Crystal	Symmetry	System	Theory	Remark	Result	observed
IrO₁₂Y₆	R-3	uniaxial strain ε = +3% along [0001]	DFT-PBEsol	-	volume 13 A^3/atom	-
Ag₁₀Au₂GaIn₃	Pmmm	-	MACE-MPA-0 (machine-learned potential)	without LO-TO splitting	highest optical phonon frequency at Γ 146 cm^-1	-
BaPb₂S₄Sr	P2/m	-	PET-MAD-S 1.6 (machine-learned potential)	-	G_VRH 29.77 GPa; modulus of elasticity (Hill average) 74.61 GPa; Voigt-Reuss-Hill Poisson ratio ν_VRH 0.253; longitudinal acoustic velocity (polycrystalline average) 4.021 km s⁻¹; S-wave velocity of the polycrystalline material 2.311 km s⁻¹; elastic Debye temperature θ_D 249.9 K	-
Co₃Fe₄Pt₂	Imm2	-	DFT-PBEsol	-	calculated density 12.11 g/cc; nearest-neighbor distance averaged over all atoms 2.503 Å; unit-cell edge length a 3.618 Å; lattice constant b 7.750 Å; unit-cell parameter c 7.734 Å; average Co-site bond length (12 nearest neighbors) 2.554 Å	-
FHMg	Pmn2₁	-	DFT (r2SCAN)	-	volume 10 A^3/atom	-
alpha-TeVO4	P21/c	+0.5% biaxial strain in the (100) plane	DFT (r2SCAN)	-	highest spin magnetic moment among all atomic sites 1.037 Bohr magnetons; elastic strain energy 0.266 meV per atom; direction-averaged in-plane stress σ_ip (positive for tension) 0.978 GPa	-
CInY₂	P6₃/mmc	-	hybrid DFT (HSE06)	-	volume 23 A^3/atom	-
Cu₂ErMg	Fm-3m	-	WC	not the ground state	magnetic moment per atom 0.6 μB per atom	-
CGa₂Y₄	I4/mmm	-	SevenNet-l3i5 (machine-learned potential)	doubtful: it relaxed to a cell whose proportions differ from the given one's by over 8%	ΔE_f -0.5 eV/atom	-
IrRuSr	Imma	-	SevenNet-0 (machine-learned potential)	-	ΔE_f 0.0 eV/atom	-
WTiMo2S8	Imm2	-	r2SCAN+rVV10	-	calculated density 5.149 g/cc; nearest-neighbor distance averaged over all atoms 2.404 Å; unit-cell edge length a 3.200 Å; lattice constant b 24.53 Å; unit-cell parameter c 5.589 Å; average S-site bond length (3 nearest neighbors) 2.412 Å	-
BiIn	P4/nmm	ε_biax = -3.6% in the (100) plane	DFT (r2SCAN)	-	DOS near E_F (about ±0.2 eV) 0.268 states/eV per atom; direction-averaged in-plane stress σ_ip (positive for tension) -1.617 GPa	-
Cl₇FeW	P1	-	r2SCAN+D3(BJ)	-	volume 25 A^3/atom	-
MoO₃	P-42₁m	-	DFT-PBEsol	-	unit-cell edge length a 7.567 Å; unit-cell parameter c 3.912 Å; calculated density 4.269 g/cc	MoO3 (orthorhombic, Pnma): density 4.71 g/cm³
Ga2NAs	R3m	+1.6% biaxial strain in the (0001) plane, other dimensions held	DFT (r2SCAN)	-	calculated electronic band gap 0.0 eV	-
CdCl₂SSr	P2/m	-	DFT (r2SCAN)	-	calculated smallest direct gap 2.383 eV	-
AgLa₅S₈	I-4	-	DFT (r2SCAN)	-	harmonic mean of the directional hole effective masses 1.159 m0	-
CuNi₄Sc	F-43m	-	DFT (r2SCAN)	-	DOS near E_F (about ±0.2 eV) 1.009 states/eV per atom	-
Co₂V	Immm	in the unit cell of VPt₂	DFT (r2SCAN)	doubtful	bulk elastic modulus 42 GPa	-
Kr	Im-3m	at 1.5 GPa	rVV10	-	volume 36 A^3/atom	-
AlAsIn₄Sb₄	R3m	-	DFT (r2SCAN)	-	calculated density 5.330 g/cc; nearest-neighbor distance averaged over all atoms 2.745 Å; unit-cell edge length a 4.516 Å; unit-cell parameter c 55.48 Å; average As-site bond length (4 nearest neighbors) 2.676 Å	-
Mn₄NiTa₅	P4/mmm	ε_biax = +3% in the (001) plane	DFT-PBEsol	-	volume 14 A^3/atom	-
OZn	P3m1	uniaxial strain ε = -2.4% along [11-20]	PET-MAD-S 1.6 (machine-learned potential)	-	elastic strain energy 2.317 meV per atom; uniaxial stress (tension positive) -2.703 GPa	-
Nb₁₇O₄₇	P2/m	-	DFT-PBEsol	-	d_avg (Nb site to first-shell neighbours) 1.982 Å	-
Hf₅Ru₃	P4/mmm	-	DFT (r2SCAN)	-	calculated density 13.79 g/cc; nearest-neighbor distance averaged over all atoms 2.798 Å; unit-cell edge length a 3.241 Å; unit-cell parameter c 13.71 Å; d_avg (Hf site to first-shell neighbours) 3.054 Å	-
C₆H₁₄Te₅	C2	at 3 GPa	HSE06+D3	-	unit-cell edge length a 12.61 Å; lattice constant b 7.668 Å; unit-cell parameter c 8.343 Å; calculated density 3.899 g/cc; nearest-neighbor distance averaged over all atoms 1.346 Å; d_avg (Te site to first-shell neighbours) 1.669 Å	-
monoclinic benzene (C₆H₆)	-	at 0.5 GPa	HSE06+D3	without LO-TO splitting	highest optical phonon frequency at Γ 3219 cm^-1	-
C2H12Ga2N2	P21/c	at 8 GPa	PET-OMat-S+D3(BJ) (machine-learned potential)	-	volume 7 A^3/atom	-
Au₅Pt₃	Cmmm	-	PET-MAD-S 1.6 (machine-learned potential)	doubtful: it relaxed to a cell whose proportions differ from the given one's by over 8%	volume 17 A^3/atom	-
CuPd₂Pt	P4/mmm	-	DFT-PBEsol	-	ΔE_f -0.1 eV/atom	-
CuGeLa	P-6m2	ε_biax = +0.75% in the (0001) plane	DFT-PBEsol	-	lowest zone-center optical phonon frequency (negative if imaginary) 101.6 cm^-1	-
As₄Ga₄InP	R3m	-	r2SCAN-L	doubtful: it includes the strain energy of another functional's geometry	ΔE_f -0.4 eV/atom	-